First-principles data

formula  symmetry  system  theory  result
body-centered cubic gold  -  (311) facet, 9.3 Å thin film  r2SCAN  average nearest-neighbour interatomic distance 2.757 Å; film thickness (nucleus to nucleus) 7.431 Å; minimum interatomic distance 2.732 Å
Zr2AlSi2  Immm  -  r2SCAN  a-axis lattice constant 3.872 Å; lattice parameter b 5.600 Å; c 7.917 Å; crystallographic density Dx 5.138 g cm⁻³; average nearest-neighbour interatomic distance 2.580 Å; minimum interatomic distance 2.382 Å
TaW2Mo  -  (010) film, about 11 Å thick (on the ordered crystal's own axes)  PBEsol  a-axis lattice constant 3.173 Å; lattice parameter b 8.972 Å; average nearest-neighbour interatomic distance 2.704 Å; thickness between the outermost atoms 9.019 Å
La8GeSe4S3  R-3m  -  PET-OMat-S (machine-learned potential)  elastic modulus C44 53.66 GPa; isotropic Poisson ratio (VRH) 0.292